HSE06 predicts that a random mixed crystal of Mo0.743W0.257Se2 (R3m, rhombohedral) has a calculated E_g (with SOC) of 1.39 eV, a calculated E_g (direct) of 1.91 eV, a calculated bowing constant of the band gap of 0.03 eV and a SOC-corrected bandgap bowing parameter of -0.02 eV. HSE06 predicts that a Zr substitutional on Sc paired with a N substitutional on O in cubic scandium oxide has a complex binding energy (E_F = E_v + E_g/2, isolated defects minus complex) of 0.63 eV, a complex binding energy (n-type limit, E_F = E_c, isolated defects minus complex) of 0.11 eV and a complex binding energy (neutral pair from neutral constituents, isolated defects minus complex) of 3.68 eV. r2SCAN gives the (10-14) surface of Sr2RhRuO6 (R-3, rhombohedral) (top layer 2 O, then Sr2RhRuO2, from the bulk band edges) an EA of 5.09 eV. r2SCAN+rVV10 gives the (100) surface of Ba4GeSiS8 (Pmc21) (ending in S over Ba2SiS2, from the bulk band edges) an EA of 3.00 eV. r2SCAN+rVV10 gives the (01-13) surface of 1T-tin diselenide (top layer Se, then Sn) a surface energy σ of 0.32 J/m². r2SCAN+rVV10 predicts that the (011) surface of anorpiment (arsenic trisulfide) (P-1, triclinic) (top layer S, then S, As, As and S, from the bulk band edges) has an ionization potential (IP) of 6.13 eV. r2SCAN predicts that a neutral missing Hf atom in Hf2Mn3Fe (R-3m, rhombohedral) (Hf-rich) has a formation energy of 3.67 eV. r2SCAN+rVV10 with HSE06 band edges gives interstitial Sb in Cs3Al2Sb3 (P21/m) (in the growth that favours it most) a ΔE_f(q = +3) with the Fermi energy at the VBM of 1.57 eV, a ΔE_f(q = +2) with the Fermi energy at the VBM of 1.38 eV, a ΔE_f(q = +1) with the Fermi energy at the VBM of 1.11 eV, a ΔE_f(q = 0) with the Fermi energy at the VBM of 1.75 eV, a ΔE_f(q = -1) with the Fermi energy at the VBM of 2.57 eV and a ΔE_f(q = -2) with the Fermi energy at the VBM of 4.18 eV. r2SCAN with HSE06 band edges predicts that S vacancy in Cu2ZnSnS4 (I-4) (in the growth that favours it most) (remark: further charges may be stable) has a formation energy with the Fermi level at midgap of 1.12 eV. r2SCAN gives H migration by the interstitial mechanism in GaSb (F-43m) (zinc-blende, charge -1) an E_m (3D) of 0.91 eV. HSE06 gives a missing O atom in fresnoite (Ba2TiSi2O8) (site 2a at 0 0 0.78) (remark: further charges may be stable) a charge-state transition level (+2/+1) referenced to the VBM of 3.78 eV, a charge-state transition level (+2/+1) under the CBM of 2.07 eV, a charge-state transition level (+1/0) referenced to the VBM of 4.83 eV and a charge-state transition level (+1/0) under the CBM of 1.02 eV. r2SCAN+rVV10 with HSE06 band edges predicts that In on Cd's site in AgCuCdSnSe4 (I-4) has a charge-state transition level (+1/0) referenced to the VBM of 0.61 eV and a charge-state transition level (+1/0) under the CBM of 0.01 eV. r2SCAN gives the (011) surface of La4Cu3MoO12 (P21/m, monoclinic) (top layer O, then 2 O and La2MoO) a displacement of surface oxygen atoms away from the middle of the slab of -0.05 angstrom. r2SCAN with HSE06 band edges predicts that a missing Bi atom in Bi25GaO39 (P1, triclinic) (site 1a at 0.25 0.07 0.58, in the growth that favours it most) (remark: further charges may be stable) has a ΔE_f(q = -3) with the Fermi energy at the VBM of 6.35 eV. r2SCAN predicts that the (111) surface of perovskite-type SmRh3B (top layer B, then SmRh3) has a vacuum work function of 4.58 eV. r2SCAN predicts that a neutral missing Zr atom in kappa-phase Zr9Mo4Ni (site 12k at 0.2 0.4 0.06, Zr-rich) (remark: ends as Ni on Zr's site beside a vacancy of Ni) has a formation energy of 2.79 eV. r2SCAN with HSE06 band edges gives a missing B atom in CaGaO(BO3) (Ccc2, orthorhombic) a charge-state transition level (+2/+1) referenced to the VBM of 1.22 eV, a charge-state transition level (+2/+1) under the CBM of 4.64 eV, a charge-state transition level (+1/0) referenced to the VBM of 2.52 eV, a charge-state transition level (+1/0) under the CBM of 3.33 eV, a charge-state transition level (0/-1) referenced to the VBM of 3.06 eV and a charge-state transition level (0/-1) under the CBM of 2.80 eV. r2SCAN gives the (100) surface of CaPtSb (Pnma) (ending in Ca over PtSb) a tensile surface stress τ averaged over in-plane directions of 1.1 N/m. r2SCAN predicts that Na4Ag2BiP (Amm2) has a calculated E_g (direct) of 0.94 eV and a calculated E_g (with SOC) of 0.71 eV. r2SCAN with HSE06 band edges gives a Ni substitutional on vanadium in Sr2VN3 (C2/c, monoclinic) (in the growth that favours it most) (remark: further charges may be stable) a formation energy with the Fermi level at midgap of 2.55 eV. r2SCAN predicts that wollastonite (CaSiO3) (P-1) has an E_f of -3.28 eV/atom. In experiments on CaSiO3 (P-1), the formation enthalpy is -1567.3 kJ/mol (wollastonite, 298 K). r2SCAN gives the (101) surface of BaMg2Si2 (I4/mmm, tetragonal) (top layer Ba, then Mg and, on the other side, top layer Mg, then Si) an avg. surface energy γ_s of 0.98 J/m² and a tensile surface stress averaged over both faces and all in-plane directions of 0.9 N/m. HSE06 predicts that a missing F atom in tritin octafluoride (P21/c, monoclinic) (site 4e at 0.27 0.69 0.46) has a charge-state transition level (+1/-1) referenced to the VBM of 2.05 eV and a charge-state transition level (+1/-1) under the CBM of 2.45 eV. r2SCAN predicts that the (0001) surface of LaY2Cu2Al7 (R-3m, rhombohedral) (top layer 3 Al, then Y) has a vacuum work function of 4.43 eV. r2SCAN predicts that the (010) surface of P2Se2O9 (Cc) (ending in O (out of SeO2) over SeO (out of SeO2) and PO) has a surface energy σ of 0.55 J/m². r2SCAN+rVV10 with HSE06 band edges gives a K antisite on the Zn site in K4ZnAs2 (R-3m, rhombohedral) (in the growth that favours it most) a ΔE_f(q = +3) with the Fermi energy at the VBM of -0.19 eV, a ΔE_f(q = +2) with the Fermi energy at the VBM of -0.57 eV, a ΔE_f(q = +1) with the Fermi energy at the VBM of -0.12 eV, a ΔE_f(q = 0) with the Fermi energy at the VBM of 0.97 eV and a ΔE_f(q = -1) with the Fermi energy at the VBM of 2.42 eV. r2SCAN predicts that the (0001) surface of SnNbS2 (P63/mmc, hexagonal) (top layer S, then Nb and, on the other side, top layer Sn, then S) has an avg. surface energy γ_s of 0.43 J/m² and a tensile surface stress averaged over both faces and all in-plane directions of -0.5 N/m. r2SCAN gives the (010) surface of Ba2Ir2InSn3 (Cm, monoclinic) (top layer Ba2Ir2InSn3, then Ba2Ir2InSn3) a displacement of surface barium atoms away from the middle of the slab of -0.02 angstrom, a displacement of surface iridium atoms away from the middle of the slab of -0.25 angstrom, a displacement of surface indium atoms away from the middle of the slab of 0.23 angstrom and a displacement of surface tin atoms away from the middle of the slab of 0.12 angstrom. r2SCAN predicts that the (021) surface of MnCo6Al5 (Cmmm, orthorhombic) (top layer Al, then Co, Al, Co, Al, Co and Mn) has a vacuum work function of 4.31 eV. r2SCAN predicts that Pd as a dilute alloying solute in NiPt3 (P4/mmm, tetragonal) (remark: it replaces Pt; with a chemical potential of -0.03 eV for the replaced atom) has a solution energy referenced to the solute's elemental chemical potential of -0.15 eV. r2SCAN+U gives the (110) surface of manganese metasilicate (C2/c, monoclinic) (top layer O, then Mn, from the bulk band edges) an ionization potential (IP) of 6.46 eV. r2SCAN+rVV10 predicts that electron self-trapping in HgCd2S3 (Cc, monoclinic) (remark: no self-trapped carrier was found) has a trapping energy E_trap of 0.00 eV.